Simulation summary

compound & space group & functional & result \\
\hline
Al$_{2}$TeS$_{2}$ & #9 & HSE06 & calculated bandgap 2.19 eV \\
Ca$_{3}$O$_{2}$(OH)$_{2}$ & #166 & r²SCAN & ε$_{∞}$ (r2SCAN) 3.06 \\
PaAuHg2 & Fm-3m & r²SCAN & crystal density 15.34 g cm⁻³; energy relative to the most stable decomposition products 162 meV/atom; cohesive energy per atom 2.77 eV per atom; electronic DOS g(E$_{F}$) 0.69 per eV per atom \\
CaMgGa & #189 & r²SCAN & total magnetic moment per atom 0.00 Bohr magnetons per atom \\